DFT results

With r2SCAN, we obtain for Br4Ca [C2/m, monoclinic] a G of 4 GPa and an E of 12 GPa.
Calculations on O10Si3SrY2 [P-1, triclinic] with r²SCAN+rVV10 yield a G of 50 GPa and an E of 126 GPa.
Calculations on Ag2BGaO4 [I-4, tetragonal] with AMSET without the carriers' screening of phonons (r²SCAN's bands fitted to HSE06's, with spin-orbit coupling) yield a ratio of POP to total scattering rate for electrons in the pristine crystal at T = 600 K of 98 %, an n-type power factor anisotropy at 600 K (AMSET, best-axis peak over worst-axis value at the same doping) of 1.1, an n-type PF_max at 600 K (AMSET, best axis) of 2.4 μW/(cm K²), an electrical conductivity σ calculated with AMSET for 10¹⁹ cm⁻³ electron doping at 600 K of 30 S/cm and an AMSET-calculated mobility at 600 K for an electron concentration of 10¹⁹ cm⁻³ of 19 cm2/V·s.
Calculations on As2GeSc3 [Immm, orthorhombic] with r2SCAN yield a total magnetic moment per atom of 0.00 μ_B/atom.
Calculations on the (103) surface of N2WY [Pnma, orthorhombic] with r²SCAN+rVV10 yield a surface energy of 2.24 J/m².
Calculations on the (100) surface of PbS4Sc2 [Pnma, orthorhombic] with r2SCAN yield a surface energy of 0.41 J/m².
Calculations on L21 GeMnPd2 with r2SCAN yield a mass density of 9.53 g/cm³, an energy relative to competing phases of 63 meV/atom, an E_coh per atom of 4.25 eV/atom and a DOS at the Fermi level of 0.41 per eV per atom.
With r2SCAN, we obtain for the (010) surface of sodium monouranate [Pbam, orthorhombic] a surface energy of 0.46 J/m².
With r2SCAN, we obtain for Ag2MgSr [P6_3/mmc, hexagonal] a total magnetic moment per atom of 0.00 μ_B/atom.
Calculations on the (103) surface of chalcopyrite In0.5Ga0.5P [I-42d, tetragonal] with r2SCAN yield a surface energy of 0.97 J/m².
With PBEsol, we obtain for Ba3Ta4O12 [Im-3m] (wavelength: 633, thickness: 10) a CIELAB a* of -4, a b* color value (+ yellow, − blue) of -22, a CIELAB chroma of 22, a solar absorption efficiency of a flat surface of 53 %, a daylight transmittance at a film thickness of 10 nm of 97 % and a hyperbolic window width ΔE of 0.00 eV.
Calculations on BeSc6Te2 [P-62m, hexagonal] with the bands' velocities (r²SCAN, with PBEsol's spin-orbit correction) yield a r²SCAN intraband plasma frequency with spin-orbit coupling correction, if any of 2.33 eV.
With HSE06 with spin-orbit coupling where it matters, averaged at 300 K, over all directions, we obtain for Ga2S4Sb [P4/nnc, tetragonal] a direction-averaged hole mass from HSE06 of 2.46 m0.
Calculations on O4Y2 [C2/m, monoclinic] with r2SCAN yield a mass density of 5.20 g/cm³, an energy relative to competing phases of 1 meV/atom and an E_coh per atom of 6.50 eV/atom.
With r2SCAN, we obtain for the (001) surface of AlPd5Sb [P4/mmm, tetragonal] a surface energy of 1.35 J/m².
With r²SCAN, with independent particles, we obtain for ScFe3Si2 [Pmmn] (gap: HSE06, wavelength: 193, period: 100, width: 30, height: 150) a refractive index n of the film at 193 nm of 1.80 and a film k at 193 nm of 1.97.